Q: What does r2SCAN+rVV10 give for K₃InBr₄ (#160)?
A: The density is 3.29 g/cm³, the energy above competing phases is 14 meV/atom and the cohesive energy is 3.07 eV/atom.

Q: What does r2SCAN+U give for CuFe₃O₆ (#146)?
A: The volume is 10 Å³/atom.